r²SCAN predicts that As on Mg's site in MgO (Fm-3m) has an on-site magnetic moment of As in the 0 charge state, integrated over the PAW sphere of 0.40 μB and an on-site magnetic moment of As in the -2 charge state, integrated over the PAW sphere of 0.34 μB.